First-principles data

As measured, TiN (Fm-3m) has a C44 of 170 GPa (cubic). PBE+D3 predicts that rock-salt TiN (No. 225) has an elastic constant C33 of 648 GPa, an elastic constant C44 of 169 GPa and an elastic constant C66 of 169 GPa. HSE06+D3 gives half-Heusler HfCoSb an elastic constant C33 of 346 GPa, an elastic constant C44 of 92.8 GPa and an elastic constant C66 of 92.8 GPa.